Calculated properties

r2SCAN predicts that a H_i center in Y2ThNi2 (Pnnm, orthorhombic) has a binding energy of one added H atom of 1.04 eV, a volume that one added H atom takes up of 2.6 Å³ and a change of the cell's net moment with one H atom added of -1.44 μB.

r2SCAN gives interstitial H in CaNi5 (P6/mmm) a binding energy of one added H atom of 0.17 eV, a volume that one added H atom takes up of 2.8 Å³, a change of the cell's net moment with one H atom added of -0.64 μB and a net moment lost on adding one H atom of 0.64 μB.

r2SCAN predicts that a H_i center in PtAlSi (F-43m, cubic) has a binding energy of one added H atom of -1.04 eV, a volume that one added H atom takes up of 5.5 Å³ and a change of the cell's net moment with one H atom added of 0.00 μB.

r2SCAN predicts that interstitial H in Y6Mg23 (Fm-3m) has a binding energy of one added H atom of 0.85 eV, a volume that one added H atom takes up of 0.5 Å³ and a change of the cell's net moment with one H atom added of 0.00 μB.

r2SCAN predicts that interstitial H in FeCoP (Pnma) has a binding energy of one added H atom of -1.06 eV, a volume that one added H atom takes up of 2.7 Å³, a change of the cell's net moment with one H atom added of -0.21 μB and a net moment lost on adding one H atom of 0.21 μB.

r2SCAN gives interstitial H in La4Ti26N39 (C2/m) a binding energy of one added H atom of 1.94 eV, a volume that one added H atom takes up of -0.6 Å³ and a change of the cell's net moment with one H atom added of 0.00 μB.

r2SCAN gives a H_i center in Ba3Ti14N21 (P3, trigonal) a binding energy of one added H atom of 1.60 eV, a volume that one added H atom takes up of 0.0 Å³ and a change of the cell's net moment with one H atom added of 0.00 μB.

r2SCAN gives a H_i center in Be2SnSiP4 (I-4, tetragonal) (remark: may include the filling of a band) a binding energy of one added H atom of -1.75 eV.

r2SCAN gives interstitial H in NiCo3As4Te4 (R3) (remark: in a cell of 12 atoms) a binding energy of one added H atom of -0.57 eV and a volume that one added H atom takes up of 9.1 Å³.

PBEsol gives a H_i center in WNiB (Pnma, orthorhombic) a binding energy of one added H atom of -0.91 eV, a volume that one added H atom takes up of 2.4 Å³ and a change of the cell's net moment with one H atom added of 0.00 μB.

r2SCAN gives interstitial H in BaFe2Al9 (P6/mmm) a binding energy of one added H atom of 0.30 eV, a volume that one added H atom takes up of 1.7 Å³ and a change of the cell's net moment with one H atom added of 0.00 μB.

SCAN gives a H_i center in ThMn2SiC (Cmcm, orthorhombic) (remark: in a cell of 20 atoms) a binding energy of one added H atom of -0.34 eV and a volume that one added H atom takes up of 1.0 Å³.

r2SCAN predicts that interstitial H in W2N (P63/mmc) has a binding energy of one added H atom of -0.22 eV, a volume that one added H atom takes up of 1.2 Å³ and a change of the cell's net moment with one H atom added of 0.00 μB.

r2SCAN gives a H_i center in Sm12ScPd11AgSn11 (Amm2, orthorhombic) a binding energy of one added H atom of 0.79 eV and a volume that one added H atom takes up of 1.2 Å³.

r2SCAN+rVV10 predicts that interstitial H in ZrP (Fm-3m) has a binding energy of one added H atom of -1.23 eV, a volume that one added H atom takes up of 2.9 Å³ and a change of the cell's net moment with one H atom added of 0.00 μB.

r2SCAN gives a H_i center in ordered Hf0.5Ti0.5N (P63/mmc, hexagonal) a binding energy of one added H atom of -1.07 eV, a volume that one added H atom takes up of 2.3 Å³ and a change of the cell's net moment with one H atom added of 0.00 μB.